First-principles data

compound; method; remark; result
gas-phase reaction [WO2Cl2]2 → 2 WO2Cl2; r2SCAN-D4//PBE0-D3(BJ); not checked against measurements; ΔH_diss(298 K) 69.0 kJ mol⁻¹
gas-phase reaction [GaH2Cl]2 → 2 GaH2Cl; CCSD(T)//PBE0-D3(BJ); not checked against measurements; ΔH_diss(298 K) 106.6 kJ mol⁻¹
gas-phase reaction Ta3F15 → 3 TaF5; ωB97M(2)//PBE0-D3(BJ); not checked against measurements; dissociation enthalpy ΔH_diss at 298 K 221.6 kJ mol⁻¹
gas-phase reaction [B(OSiMe3)3]2 → 2 B(OSiMe3)3; ωB97M-V//PBE0-D3(BJ); "not checked against measurements; the dimer is a loose pair"; "ΔH_diss(298 K) 36.1 kJ mol⁻¹; reaction free energy at 298 K and 1 bar -27 kJ mol⁻¹; reaction free energy at 500 K and 1 bar -72 kJ mol⁻¹; reaction free energy at 700 K and 1 bar -118 kJ mol⁻¹"